Simulation summary

hydroxylated m-HfO2(-111) (2.3 terminal OH/nm², 2.3 bridging OH/nm²), aniline adsorbed, A = 1.31 nm², P = 10 Pa | transition-state theory on rev-vdW-DF2//r2SCAN+rVV10 (remark: not checked against measurements) | log10 of the equilibrium fractional coverage by the intact molecule, ignoring reactions (250 °C): -0.8
a-SiO2 in the dried state (surface concentration of free OH: 1.4/nm²) with Si sites that are strained and exposed, SiH4 adsorbed, A = 1.45 nm², P = 10 Pa | transition-state theory on ωB97M-V//r2SCAN+rVV10 (remark: not checked against measurements; one patch of a glass that a learned potential made; the slab has a lower form) | log10 of the equilibrium fractional coverage by the intact molecule, ignoring reactions (250 °C): -7.1
amorphous TiO2 surface with an OH density of 4.1 nm⁻², bis(2,4-dimethylpentadienyl)ruthenium adsorbed, A = 1.46 nm², P = 10 Pa | transition-state theory on r2SCAN+rVV10 (remark: not checked against measurements; one patch of a glass that a learned potential made) | log10 of the equilibrium fractional coverage by the intact molecule, ignoring reactions (250 °C): -2.3
amorphous Al2O3 surface with an OH density of 7.2 nm⁻², trimethylgallium adsorbed, A = 1.11 nm², P = 10 Pa | transition-state theory on HSE06-D3(BJ)//r2SCAN+rVV10 (remark: not checked against measurements; includes a surface proton's move; one patch of a glass that a learned potential made; the slab has a lower form) | log10 of the equilibrium fractional coverage by the intact molecule, ignoring reactions (250 °C): -2.1
bare (0001) face of ruthenium, MoO2Cl2 adsorbed on a full inhibitor layer of pyridine (bound by pyridine → pyridine*; 2.5 per nm²), A = 1.57 nm², P = 10 Pa | transition-state theory on r2SCAN+rVV10 (remark: not checked against measurements; the inhibitors move aside, over an unknown barrier; with estimated vibrations) | log10 of the equilibrium fractional coverage by the intact molecule, ignoring reactions (400 °C): 0.0
bare W(110), (cyclopentadienyl)tris(dimethylamido)hafnium adsorbed on a full inhibitor layer of 3-hexyne (bound by hexyne → C6H9* + ½ H2; 3.4 per nm²), less one molecule per cell,, 1.48 nm² cell, gas at 10 Pa | transition-state theory on rev-vdW-DF2//r2SCAN+rVV10 (remark: not checked against measurements; with estimated vibrations) | log10 of the equilibrium fractional coverage by the intact molecule, ignoring reactions (250 °C): -9.2
amorphous MoO3, OH coverage 4.1 nm⁻² (native MoOx model), tetrakis(dimethylamido)hafnium adsorbed, A = 1.46 nm², P = 10 Pa | transition-state theory on HSE06-D3(BJ)//r2SCAN+rVV10 (remark: not checked against measurements; an electron probably moves on adsorption; one patch of a glass that a learned potential made) | log10 of the equilibrium fractional coverage by the intact molecule, ignoring reactions (250 °C): 0.0
a-Si3N4 surface bearing 4.3 NH2 groups and 4.3 NH groups per nm², dicarbonyl(methylcyclopentadienyl)(nitrosyl)molybdenum adsorbed on a full inhibitor layer of acetylacetone (enol) (bound by Hacac + NH2* → C5H7O2* + NH3; 3.4 per nm²), A = 1.16 nm², P = 10 Pa | transition-state theory on r2SCAN+rVV10 (remark: not checked against measurements; one patch of a glass that a learned potential made; the slab has a lower form; with estimated vibrations) | log10 of the equilibrium fractional coverage by the intact molecule, ignoring reactions (250 °C): -8.6